{"compound": "tetragonal VCoGa2 intermetallic", "space_group": "P4/mmm", "method": "GGA-PBEsol", "average volume per atom [Å^3/atom]": 13}
{"compound": "β-Al2TiO5", "space_group": "Cmcm", "method": "PET-MAD-S 1.6+D3(BJ) (machine-learned potential)", "average volume per atom [Å^3/atom]": 10}